r2SCAN with HSE06 band edges run on ordered Hg0.5Cd0.5O [#12], substitutional Mn on the Cd site (Mn_Cd), in equilibrium with the phases into which the crystal would decompose (remark: further charges may be stable; The perfect crystal gains by a distortion that a defect or a carrier set off in another calculation, so it is probably unstable at 0 K, and these numbers are for the undistorted form) finished: defect formation energy of the +1 charge state for EF at the valence band edge = 0.34 eV
r2SCAN with spin–orbit coupling run on Fe3Co4Ir [#123] finished: Co orbital magnetic moment (spin quantization axis along c) = 0.056 μB, Ir orbital magnetic moment (spin quantization axis along c) = 0.181 μB, Co orbital magnetic moment (spin quantization axis along [110]) = 0.065 μB, Ir orbital magnetic moment (spin quantization axis along [110]) = 0.188 μB
r2SCAN run on Sr2Ir2O7 [Fd-3m] finished: Curie-Weiss temperature θCW = 15 K
r2SCAN run on CaAu3 [#194] finished: magnitude of the Au quadrupole coupling constant = 152 MHz, highest zero-field quadrupole resonance frequency of the Au nuclei = 78.9 MHz
r2SCAN+rVV10 with HSE06 band edges run on ScVTe2O8 [#14], antisite vanadium on the Te sublattice, site 4e at 0.35 0.74 0.28, in the growth that favours it most finished: defect formation energy of the +1 charge state for EF at the valence band edge = -0.53 eV, defect formation energy of the 0 charge state for EF at the valence band edge = 1.53 eV, defect formation energy of the -1 charge state for EF at the valence band edge = 4.62 eV
r2SCAN with HSE06 band edges run on Ruddlesden-Popper Ba2SnO4 [I4/mmm], La on Ba's site, in the growth that favours it most (remark: further charges may be stable) finished: midgap formation energy = -0.30 eV
DD-RSH-CAM run on TaVO5 [#14], substitutional Si on the vanadium site (Si_V), site 4e at 0.15 0.74 0.56 (remark: further charges may be stable) finished: charge-state transition level (+/0) referenced to the VBM = 1.66 eV, charge-state transition level (+/0) under the CBM = 3.48 eV
r2SCAN+rVV10 with HSE06 band edges run on ordered In0.5Al0.5Sb [#160], substitutional Mn on the In site (Mn_In), in the growth that favours it most (remark: further charges may be stable) finished: defect formation energy of the -1 charge state for EF at the valence band edge = 1.10 eV